DFT (PBEsol) gives Ba2ZrTiO6 [#99] (-1% biaxial strain parallel to (001)) a calculated minimum direct band gap of 2.346 eV.